| formula | symmetry | method | polycrystalline transverse sound velocity [km/s] | θ_D from the mean sound velocity [K] |
|---|---|---|---|---|
| CdZnSiS4 | Imma | DFT (PBE) | 2.512 | 310.1 |
| In2GaAlSe4S2 | P1 | PET-OMat-S (machine-learned potential) | 1.908 | 225.2 |